## Ba2CuAgSb2 (space group P-6m2), -2% uniaxial strain along [11-20]
HSE06 results
calculated VBM–CBM gap: 0.34 eV

## Cu12Ga3Ge (space group Fmm2), -0.5% biaxial strain in the (100) plane
r²SCAN results
a: 8.398 Å
b-axis lattice constant: 10.31 Å
lattice parameter c: 8.968 Å
density ρ: 8.935 g/cm³
nearest-neighbor distance averaged over all atoms: 2.564 Å
min. Ga–1NN distance: 2.561 Å

## MnIrZn4 (space group C2/m)
PBEsol+DMFT results
maximum dynamically screened moment of a d shell in the paramagnetic state: 3.323 Bohr magnetons
maximum instantaneous local moment of a d shell: 3.475 Bohr magnetons

## Au5Cu4Bi (space group P3m1)
r2SCAN+SOC results
electronic density of states near the Fermi level (within about 0.2 eV): 0.352 states/eV per atom